Simulation summary

According to OFR2, PtRh6Mg in C2/m, monoclinic (remark: doubtful: the average over energy may be far from the value at the Fermi level itself, and can even change the other way) has a density of states within about 0.2 eV of the Fermi level of 1.165 states/eV per atom.

According to DFT (LDA), SnCoLa5 in P4/mmm, tetragonal ((001)-plane biaxial strain: -3.6%) has a mean in-plane stress, positive in tension of -3.078 GPa.

At the GW (G₀W₀@PBE) level, AlGa2As3 in I-4m2, tetragonal ((001)-plane biaxial strain: +1.2%) shows a calculated smallest direct gap of 1.516 eV.

According to DFT-HSE06, a two-dimensional structure of Ge2SeTe (uniaxial strain of -1.5% parallel to the shortest primitive vector) (remark: doubtful) has an ionization potential of 4.14 eV.